DFT results

Compound  Case  Functional  Remark  Result
zinc-blende Ge0.5Si0.5  Sb-for-Ge substitution, modeled as ordered, q = +1 defects at 1E20/cm³, no phonon scattering by electrons or holes  PBEsol (partly with r²SCAN force constants) + T-matrix and Boltzmann transport  the same calculation in r2SCAN missed its lab check on dopants that give free carriers; the real, disordered material conducts heat much less well  lattice thermal conductivity at 200 K 98.5 W/(m K); lattice thermal conductivity at 400 K 52.7 W/(m K); lattice thermal conductivity at 600 K 36.3 W/(m K)
Ni_6/h-BN monolayer  adsorbed without reacting with the surface  r²SCAN+rVV10  this method missed its lab check; the flat form isn't level  energy of the heaped or upright form less the flat-lying form -1.01 eV